First-principles data

Q: What does PBEsol on r2SCAN geometries give for Ge$_{i}$ migration in TiB$_2$ (space group P6/mmm, #191) (remark: not checked against measurements; may not be converged with the cell's size)?
A: The formation energy of the highest transition state for Ge migration, referenced to bulk Ge is 13.10 eV.

Task: estimate the collision-limit rate theory on PBE0-D3(BJ)//ωB97X-D3(BJ) result for the gas-phase ligand exchange CoCl2 + Al(C2H5)3 → Co(C2H5)Cl + Al(C2H5)2Cl (remark: not checked against measurements; no saddle was found, and the real rate may be far lower; one step's saddle wasn't found in DFT; the pair may be trapped as a complex).
Answer: log10 k$_∞$ at 100 °C (upper limit, k$_∞$ in cm³ molecule⁻¹ s⁻¹) -9.5, log10 k$_∞$ at 200 °C (upper limit, k$_∞$ in cm³ molecule⁻¹ s⁻¹) -9.5, log10 k$_∞$ at 300 °C (upper limit, k$_∞$ in cm³ molecule⁻¹ s⁻¹) -9.5 and log10 k$_∞$ at 400 °C (upper limit, k$_∞$ in cm³ molecule⁻¹ s⁻¹) -9.4